Computed values

r2SCAN+rVV10 run on p(2×2) asymmetric-dimer phase of clean Si0.5Ge0.5(100), C atom (bonded to 2 F and C, and to Ge of the surface) of intact adsorbed hexafluorobutadiene, coverage 0.82 per nm² (remark: one random arrangement of the alloy) finished: shortest bond length C-F = 1.36 Å, longest bond length C-F = 1.38 Å, bond length C-C = 1.50 Å, bond length C-Ge (to the surface) = 2.02 Å, height above the adsorbate-free surface's top heavy atom = 1.5 Å
r²SCAN run on fully H-terminated Si(111) surface dosed with a further 6.9 H atoms per nm², recoil ejection of H from the surface, kick along the outward normal to the H atom, which has 1 H-Si bond to the surface and is outermost, 1.15 nm² cell at 0 K (remark: on a coarse k-mesh that may miss the band edges) finished: theoretical band gap of the slab (before the kick) = 1.59 eV
r²SCAN run on amorphous In-Ga-O with In:Ga = 2:1, O atom (bonded to 3 In and 1 Ga; 3.03 Å from the defect) at an O vacancy holding one H (charge +1; as H on metal; the missing O was bonded to 4 In; nearest metals In at 2.2 Å, In at 2.2 Å, In at 2.4 Å, In at 2.6 Å and In at 3.6 Å) (remark: not checked against measurements; a learned potential made the glass; without the cell's charged background, about 0.2 eV higher per unit of positive charge; with the core hole its sign may differ) finished: initial-state O 1s binding-energy shift (relative to its element's mean in the defect-free film) = 0.15 eV, initial-state O 1s binding-energy shift (relative to the same atom without the defect) = 0.18 eV
r2SCAN+rVV10 on rev-vdW-DF2 geometries run on bare rutile GeO2(110), ordered monolayer of the sulfonic acid C10H5F17O3S (R-SO3H → RSO3* + H*, R = 1H,1H,2H,2H-perfluorodecyl, H* on a surface anion), 2.24 molecules per nm², 2 per cell (remark: not checked against measurements; sensitive to the slab's thickness) finished: reaction energy per molecule (from the uncoated surface and the gas, negative if favourable) = -3.58 eV
LAK on r2SCAN geometries run on a-In–Ga–Zn–O with cation ratio In:Ga:Zn = 1:2:1, O atom (bonded to 1 In and 2 Ga; 3.59 Å from the defect) at an O vacancy (charge +2; the missing O was bonded to 1 In, 1 Ga and 1 Zn; nearest metals Zn at 2.4 Å, Ga at 2.8 Å, In at 2.9 Å, Ga at 3.1 Å and Ga at 3.2 Å) (remark: such values missed their lab check; a learned potential made the glass; the sign means little, as η is near 1) finished: quadrupole coupling C_Q of ¹⁷O = -3.54 MHz
GGA-PBEsol run on hydroxylated monoclinic HfO2(-111), with 2.3 terminal OH and 2.3 bridging OH per nm², band of the bend of OH bonded to two Hf (the higher in wavenumber of 2 such; one mode per cell) at the reacting site before the step O-H* + Ru(EtCp)(dmpd) → O-Ru(EtCp)* + Hdmpd (dmpd = 2,4-dimethylpentadienyl), 1.3 nm² cell (remark: not checked against measurements) finished: infrared intensity (per cell, field normal to the surface) = 0.0 km/mol
r2SCAN+rVV10 run on antipolar orthorhombic (Pbca) HfO2 with Al on 6.25% of the cation sites and Nb on 6.25% of the cation sites, clamped to the polar phase's (001) plane at 0% biaxial strain, in its own lowest orientation, one quasi-random Hf28Al2Nb2O64 cell (remark: not checked against measurements) finished: shortest edge of the pseudocubic cell = 4.979 Å, middle edge of the pseudocubic cell = 5.004 Å, longest edge of the pseudocubic cell = 5.235 Å
r2SCAN+rVV10//rev-vdW-DF2 run on reaction Al(CH3CH(CH2)CH3)3* → Al(CH3CH(CH2)CH3)2* + CH3CH(CH2)CH3* on Al-terminated θ-CuAl2(001) precovered with 2.7 (Cp) per nm², 1.83 nm² cell (remark: the same calculation in rev-vdW-DF2 missed its lab check on clean surfaces' barriers; the barrier may be too high, as the path starts above the reactants' lowest state; a lower path, on which other bonds change too, may exist) finished: activation barrier from the adsorbed reactant = 1.66 eV, energy of the transition state relative to the gas-phase reactant = 0.32 eV
HSE06 on r2SCAN geometries run on amorphous In-Zn-O with In:Zn = 1:2, Zn atom (bonded to 4 O at 1.90 to 2.06 Å) (the lower in coupling of 2 such), defect-free, quenched sample 5 (remark: such values missed their lab check; a learned potential made the glass) finished: quadrupole coupling C_Q of ⁶⁷Zn = 18.7 MHz
harmonic transition-state theory on RPBE//rev-vdW-DF2 run on Rh(cyclo[CCHCHCHCH])(cod)* → Rh(cod)* + cyclo[CCHCHCHCH]* on Rh(111), cod: 1,5-cyclooctadiene (remark: an adsorbate's ring lies on the surface, and has nearly left its metal) finished: log10 of the forward rate constant in s⁻¹ (200 °C) = 7.6, log10 of the forward rate constant in s⁻¹ (300 °C) = 8.6, log10 of the forward rate constant in s⁻¹ (400 °C) = 9.2
ωB97X-D3(BJ) run on the gas-phase ligand exchange RhF6 + SiH3N(CH3)2 → Rh(N(CH3)2)F5 + SiH3F finished: activation entropy at 298 K and 1 bar (from separated reactants, quartet path) = -135.3 J/(mol K), zero-point contribution to the activation enthalpy (from separated reactants, quartet path) = -3.8 kJ/mol
RPBE run on carbon at the coincidence-lattice interface between the (001) faces of W and TiN, one solute atom per 0.80 nm², matched at 8:9 surface cells, rotated by 45°, TiN strained by -0.2% and -0.2% (remark: the same calculation in r2SCAN missed its lab check; an idealized interface, with no sites tried inside the TiN) finished: Rice-Wang change in the work of separation per solute atom (negative if embrittling) (solute on the TiN fracture surface) = 2.76 eV
HSE06-D3(BJ)//r2SCAN+rVV10 run on NiCl2(10-14) slab, ligand transfer Cl* + SiI(CH3)3 → I* + SiCl(CH3)3, which hands I to a top Ni atom (originally bonded to 5 Cl), 1.44 nm² cell (remark: not checked against measurements) finished: adsorption energy before reaction (negative if bound) = -0.83 eV, reaction energy (from the separated reactants to the separated products) = -0.34 eV, reaction energy (from the separated reactants to the adsorbed products, before desorption) = -0.25 eV
PBE0-D3(BJ)//ωB97X-D3(BJ) run on gas-phase abstraction pathway from Ga(C2H5)3 + F to Ga(CH3CH)(C2H5)2 + HF (remark: the same calculation in ωB97M-V missed its lab check on activation energies; the saddle lies below the separated products) finished: activation enthalpy at 298 K (from separated reactants, doublet path) = -191.2 kJ/mol
r2SCAN+rVV10//rev-vdW-DF2 run on reaction Ni(acac)2* → Ni(acac)* + acac* on Al/Ni-terminated NiAl(110) precovered with 3.0 C2H5 per nm², 1.64 nm² cell, acac: acetylacetonate (remark: the same calculation in rev-vdW-DF2 missed its lab check on clean surfaces' barriers; the path may rise further; only an estimate, as no saddle converged) finished: activation barrier from the adsorbed reactant = 0.62 eV, energy of the transition state relative to the gas-phase reactant = -1.68 eV
HSE run on HfZrO4 (Pc), N on O's site next to Sc on Hf's site, an ordered alloy, in its lowest form at each charge (remark: the supercell may bias an open shell's anisotropy; a charge isn't stable at this strain; not checked against measurements) finished: change in formation energy at +2% biaxial strain in the (001) plane (charge +1, Fermi level at the valence band top) = -79 meV